Calculated properties

a free-standing (101) film of 8 cation layers cut from tetragonal (P42/nmc) ZrO2, indexed on a 3.6 × 3.6 × 5.2 Å cell, with 4 × (O replaced by 2 F) on each face per 45 Å² cell; r²SCAN+rVV10 (remark: not checked against measurements; it may have no barrier to the lower form; only metastable; the k-mesh can miss a band edge); ionization energy of the surface with the higher vacuum level: 9.21 eV; IE (lower-E_vac face): 9.18 eV; electron affinity referenced to the higher of the slab's two vacuum levels: 4.77 eV; E_vac − E_CBM on the side where the vacuum level is lower: 4.74 eV; computed electronic band gap (counting any surface states): 4.44 eV
amorphous InGaZnO4 (cooled at 3 K/ps), O atom (bonded to 1 In, 1 Ga and 1 Zn; to 1 In, 1 Ga and 2 Zn without the defect; 2.69 Å from the defect) at an O vacancy (charge +2; the missing O was bonded to 1 In, 1 Ga and 1 Zn; nearest metals Zn at 2.3 Å, Zn at 2.8 Å, Ga at 3.0 Å, Ga at 3.0 Å and In at 3.2 Å); HSE06 on r²SCAN geometries (remark: such values missed their lab check; a learned potential made the glass); ¹⁷O QCC (C_Q): 4.73 MHz